DFT results

NbAl$_{3}$ (niobium trialuminide) (I4/mmm), D022 structure, in shear on (110) along [1-10], other stresses relaxed by r2SCAN (remark: past the first instability in r2SCAN) -> shortest Nb-Al distance (among the unstrained crystal's neighbours, at the highest stress) 2.7 Å, longest Nb-Al distance (among the unstrained crystal's neighbours, at the highest stress) 3.05 Å, shortest Al-Al distance (among the unstrained crystal's neighbours, at the highest stress) 2.7 Å, longest Al-Al distance (among the unstrained crystal's neighbours, at the highest stress) 3.02 Å